Compound  Space group  Case  Theory  Remark  Calculated E$_{g}$ [eV]  experiment
Ca4SiGeO8  Cmmm  -  HSE06  doubtful: two programs disagree under PBEsol  5.89  -
Ba2SrTaO6  C2/m  (010) surface, 9.1 Å film  r2SCAN  -  0.00  -
orthorhombic CsPO$_{2}$H$_{2}$  Pnma  -  sX-LDA  -  6.19  -
scandium iridium silicide (Sc$_{4}$Ir$_{2}$Si)  -  (0001) slab, thickness: approx. 15 Å, indexing: ordered cell  HSE06  -  0.00  -
AgTl2VCl6  -  (10-10) film, about 12 Å thick (on the ordered crystal's own axes), with I for the outermost Cl  HSE06  doubtful  2.11  -
tetragonal beryllium cadmium oxide (BeCdO$_{2}$)  I$\bar{4}$2d  -  HSE03  -  2.69  -
tetragonal NbPdZn$_{2}$ intermetallic  P4/mmm  (110) surface, film thickness 8.1 Å  HSE06  -  0.00  -
hexagonal Pt$_{3}$In intermetallic  P6$_{3}$/mmc  (0001) surface, film thickness 9.2 Å  PBEsol  -  0.00  bulk Pt3In (Cu3Au type, Pm-3m): band gap 0 eV (a metal, no gap)